First-principles data

compound & space group & case & theory & HSE06 lattice thermal conductivity κ_lat in the c direction at 300 K from the phonon Boltzmann equation [W/(m K)] \\
\hline
tetragonal PrZnSbO & P4/nmm & temperature: 300 & HSE & 1.87 \\
Mg2HgSe3 & Cc & temperature: 300 & HSE & 2.06 \\